Computed values

elementary step MoO2I2* → MoO2I* + I* on I-covered Mo(321) with 5.4 preadsorbed I atoms per nm², 1.11 nm² of surface per periodic cell; harmonic transition-state theory on rev-vdW-DF2 (remark: this method missed its lab check on clean surfaces' barriers; the layer rearranges into a higher form than its reference, and a lower one may exist; the saddle has no imaginary mode on a rigid slab; may be too fast, as any rise to the separated fragments isn't counted); log10(k_f/s⁻¹) at 200 °C -2.5; log10(k_f/s⁻¹) at 300 °C 0.1; log10(k_f/s⁻¹) at 400 °C 2.0
substitutional hydrogen on an oxygen site, H_O, in amorphous indium hafnium zinc oxide (In:Hf:Zn = 3:1:2), mean over sites, Fermi level at the conduction band minimum, against ½O2 and ½H2; DD-PBE0 (remark: a learned potential made the glass; not checked against measurements); E_form, charge state +1 3.83 eV
H interstitial in amorphous In-W-Zn-O (In:W:Zn = 3:1:2), site mean, E_F set to the CBM, μ = ½E(H2); r2SCAN (remark: a learned potential made the glass; not checked against measurements; single trapped electrons weren't searched, and may be lower in hybrids); E_form, charge state +1 -0.52 eV; E_form, charge state -1 -0.04 eV; formation energy in charge state -1 (hydride configurations only for charge -1) 0.48 eV
[Ru(C2H6O7P2)(H2O)4]⁺(aq)/[Ru(C2H6O7P2)(H2O)4](aq) half-cell, ligand, in any protonation state: 1-hydroxyethane-1,1-diphosphonate; PBE0-D3(BJ)/SMD//B3LYP-D4 with 12 explicit outer waters (remark: the method's mean absolute error on like measurements is 0.19 V); standard potential E° vs. SHE -0.11 V
ferroelectric LiTaO3 in R3c, Pb on Li's site; r2SCAN with HSE06 band edges (remark: spin-orbit coupling matters here, and is left out; the host's gap is unsure); ε(+3/+1) − E_v 2.49 eV; E_c − ε(+3/+1) 2.95 eV
V_O defect in the interface region of a-ZrO2 on a-Al2O3, with the Fermi level at the a-ZrO2 VBM and O2 molecules as reference state, 1.9 Å into a-Al2O3 from interface 1, 3 aluminum neighbors; r2SCAN (remark: one site in one model; includes a wider rearrangement of the stack; not converged with the cell's size; not checked against measurements); E_form(q = 0) 6.56 eV
Sn_Si near the interface of SiO2 with the polar (0001) and (000-1) faces of 4H-SiC, 1.2 Å into the amorphous SiO2 from interface 2, the C face, (000-1), of 4H-SiC against SiO2, at a site bonded to 1 C + 3 O; TASK (remark: one site in one model; shallow levels aren't counted; includes a wider rearrangement of the stack; its depth differs with its charge); equilibrium charge state for E_F = E_VBM of 4H-SiC 0.00 e; lowest-formation-energy charge state at the 4H-SiC conduction band minimum -2 e
amorphous In-Zn-O with In:Zn = 2:1, O atom (bonded to 3 In; 3.76 Å from the defect) at an O vacancy (charge +2; the missing O was bonded to 3 In; nearest metals In at 2.4 Å, In at 2.5 Å, Zn at 2.8 Å, In at 3.2 Å and In at 3.4 Å); r2SCAN (remark: not checked against measurements; a learned potential made the glass; without the cell's charged background, about 0.2 eV higher per unit of positive charge; with the core hole its sign may differ); initial-state O 1s core-level binding energy shift relative to the O average in the defect-free film 0.11 eV; defect-induced initial-state shift in the O 1s binding energy of the same atom 0.07 eV
an O vacancy near the interface of amorphous Al2O3 on SnO(001), 3.8 Å into the amorphous Al2O3 from interface 2, at a site bonded to 3 Al, Fermi level at the VBM of SnO, against O2 molecules; HISS (remark: one site in one model; not checked against measurements); E_form(q = +1) 7.15 eV; E_form(q = 0) 7.07 eV
gas-phase abstraction Mo((CH3)3CN)2(N(CH3)2)2 + CH3 → Mo(CH3C(CH2)(CH3)N)((CH3)3CN)(N(CH3)2)2 + CH4; r2SCAN-D4//ωB97X-D3(BJ) (remark: the same calculation in ωB97M-V missed its lab check on activation energies); H(TS) − H(separated reactants) at 298 K on the doublet (S = 1/2) surface 34.7 kJ/mol
tetragonal ZrAl3 in I4/mmm, #139, D0₂₃ type, tensile loading in the [001] direction under uniaxial stress; PBEsol; true tensile stress σ at ε = 1% 1.96 GPa; true tensile stress σ at ε = 2.5% 4.69 GPa; true tensile stress σ at ε = 5% 8.93 GPa; true tensile stress σ at ε = 7.5% 12.8 GPa; true tensile stress σ at ε = 10% 16.0 GPa; true tensile stress σ at ε = 12.5% 18.5 GPa
amorphous In-Zn-O with In:Zn = 1:5, Zn atom (bonded to 4 O; 2.50 Å from the defect) at interstitial H (charge -1; as a hydroxyl; nearest metals Zn at 2.3 Å, Zn at 2.5 Å, Zn at 2.5 Å, Zn at 2.5 Å and In at 2.8 Å); r2SCAN (remark: such values missed their lab check; a learned potential made the glass; it may ionize in a larger cell; metals trap two of the electrons, and in HSE06 such forms are almost never as stable as charge +1; includes a lasting rearrangement of the glass; the sign means little, as η is near 1); ⁶⁷Zn quadrupole coupling C_Q (eQV_zz/h) 21.4 MHz; EFG asymmetry parameter η 0.94
W substitution for Al at the Al-terminated θ-CuAl2(001) ∥ Ta-terminated WC-type TaN(0001) CSL interface, areal solute density 1/1.08 nm⁻², commensurate 3:15 surface cells, θ = 15°, ε(TaN) = 0.1%, -3.7%; RPBE (remark: the same calculation in r2SCAN missed its lab check; an idealized interface, with no sites tried inside the TaN; a lower, rearranged form isn't counted; the conductor would break within itself first; the fracture surfaces are metastable); Rice-Wang ΔW_sep per solute, solute retained on the cleaved CuAl2 surface (< 0 embrittling) -0.71 eV
the reactant complex of the gas-phase ligand exchange MoO2(C2H5)Cl + Zn(C2H5)2 → MoO2(C2H5)2 + Zn(C2H5)Cl, singlet; ωB97X-D3(BJ); length of the Mo–Cl bond that is cleaved in the reaction 2.26 angstrom; Mo-Cl Mayer bond order (bond broken by the reaction) 1.01; length of the Zn–C bond that is cleaved in the reaction 1.97 angstrom; Zn-C Mayer bond order (bond broken by the reaction) 0.95; Mo-C internuclear distance for the bond formed in going from reactants to products 3.67 angstrom; MBO(Mo–C) for the bond formed during the reaction 0.00
P-4m2 phase of Si3Ge with zinc substituted for 2.08% of its silicon atoms (7.5×10²⁰ dopants per cm³), ordered alloy, periodic neutral dopants, 2Si+2Ge neighbor site, undoped r2SCAN lattice parameters, site sym. mm2, w/o SOC; HSE06 on r2SCAN geometries (remark: this method missed its lab check; another form is close in energy, and other methods may prefer it); optical effective mass of the undoped host at the same hole concentration in the rigid-band approximation 0.375 m_e; unscreened plasma energy of the undoped host in the rigid-band approximation at the same hole concentration 2.36 eV
orthorhombic HfO2 in Pca2_1, #29, Ti substituting for Hf, charge -2, spin 1, about C1 symmetry, nucleus: O with 2 Hf at 2.03 to 2.04 Å and 1 Ti at 2.15 Å, 2.15 Å from the atom with the most spin; r2SCAN on HSE06 geometries (remark: the electron may be partly the host's own; the sign means little, as η is near 1); ¹⁷O quadrupole coupling constant 1.21 MHz